{"formula": "LaFeC2", "sg": "Cc", "xc": "r2SCAN", "stiffness coefficient c46 [GPa]": 4.1}
{"formula": "Ga4 Sc1 V2", "sg": "I4/mmm, tetragonal", "xc": "r2SCAN", "stiffness coefficient c11 [GPa]": 213, "stiffness coefficient c12 [GPa]": 96.2, "stiffness coefficient c13 [GPa]": 43.1, "stiffness coefficient c33 [GPa]": 204, "stiffness coefficient c44 [GPa]": 77.6, "stiffness coefficient c66 [GPa]": 122}
{"formula": "Co2 Ge2 La1", "sg": "I4/mmm, tetragonal", "xc": "r2SCAN", "stiffness coefficient c11 [GPa]": 201, "stiffness coefficient c12 [GPa]": 49.5, "stiffness coefficient c13 [GPa]": 75.0, "stiffness coefficient c33 [GPa]": 146, "stiffness coefficient c44 [GPa]": 74.9, "stiffness coefficient c66 [GPa]": 66.7}
{"formula": "C₁₈H₁₇Cl₂NO₅", "sg": "P1, triclinic", "xc": "r2SCAN+rVV10", "stiffness coefficient c45 [GPa]": 2.2, "stiffness coefficient c46 [GPa]": 0.6, "stiffness coefficient c56 [GPa]": -1.9}
{"formula": "Co4 Ir3 Ni1", "sg": "C2/m, monoclinic", "xc": "r2SCAN", "stiffness coefficient c11 [GPa]": 380, "stiffness coefficient c12 [GPa]": 199, "stiffness coefficient c13 [GPa]": 141, "stiffness coefficient c22 [GPa]": 309, "stiffness coefficient c23 [GPa]": 201, "stiffness coefficient c33 [GPa]": 360}
{"formula": "Al(HPO₄)(H₂PO₄)·H₂O", "sg": "P2₁/c, monoclinic", "xc": "r2SCAN+rVV10", "stiffness coefficient c46 [GPa]": 6.2}
{"formula": "Gd1 O3 Sc1", "sg": "Imma, orthorhombic", "xc": "r2SCAN", "stiffness coefficient c11 [GPa]": 275, "stiffness coefficient c12 [GPa]": 82.3, "stiffness coefficient c13 [GPa]": 123, "stiffness coefficient c22 [GPa]": 243, "stiffness coefficient c23 [GPa]": 126, "stiffness coefficient c33 [GPa]": 360}
{"formula": "C₄H₆N₁₀", "sg": "P2₁/c, monoclinic", "xc": "r2SCAN+rVV10", "stiffness coefficient c11 [GPa]": 28.8, "stiffness coefficient c12 [GPa]": 11.7, "stiffness coefficient c13 [GPa]": 21.4, "stiffness coefficient c22 [GPa]": 72.5, "stiffness coefficient c23 [GPa]": 38.3, "stiffness coefficient c33 [GPa]": 63.4}